First-principles data

- orthorhombic Ag3VSe2S2(201) surface (Cmm2), top layer Se, then Se and 3 Ag: r2SCAN+rVV10 WF 5.52 eV
- orthorhombic MgRh6Al5(001) surface (Immm), top layer MgRh2Al, then Rh2Al2: DFT (r2SCAN) WF 4.41 eV
- HfZrN2 (R-3m), (10-11) surface, ending in half a plane of N over Zr: DFT (r2SCAN) WF 3.41 eV
- Nb2PdSe2S4 (C2/m), (40-1) surface, ending in Se over S, Nb, S and Pd: r2SCAN+rVV10 WF 5.73 eV
- tetragonal Co3ZnGa2(001) surface (P4/mmm), top layer a half layer of Zn, then Co: DFT (r2SCAN) WF 3.96 eV
- orthorhombic La3Pd4Zn4(011) surface (Immm), top layer LaZn, then Pd: DFT (r2SCAN) WF 2.98 eV
- cubic monostrontium ruthenate(210) surface, top layer RuO2, then SrO: DFT (r2SCAN) WF 5.01 eV [measured: SrRuO3 (Pnma): work function 5.3 eV]
- cubic La3GaO(100) surface (Pm-3m), top layer LaGa, then La2O: r2SCAN+rVV10 WF 2.42 eV
- tetragonal Y5Zn4Al(100) surface (P4/mmm), top layer Zn4Al, then 5 Y: DFT (r2SCAN) WF 4.17 eV
- orthorhombic Ti2Ge3Si(010) surface (Pmma), top layer TiGeSi, then TiGe2: DFT (r2SCAN) WF 4.42 eV
- PuB6 (Pm-3m), (111) surface, ending in 3 B over Pu: DFT (r2SCAN) WF 4.25 eV
- Cu2InO4 (I41/a), (101) surface, ending in O over InO: DFT (r2SCAN) WF 5.54 eV
- kesterite Cu2BeSnSe4(103) surface, top layer Se, then Be: DFT (r2SCAN) WF 5.44 eV
- tetragonal SrAu2ZnSn(001) surface (I-4m2), top layer a half layer of Au, then ZnSn: DFT (r2SCAN) WF 4.62 eV
- tetragonal HfFeGa5(001) surface (P4/mmm), top layer 2 Ga, then Fe: DFT (r2SCAN) WF 4.28 eV
- cubic NbCoRuZn(100) surface (F-43m), top layer NbZn, then CoRu: DFT (r2SCAN) WF 3.75 eV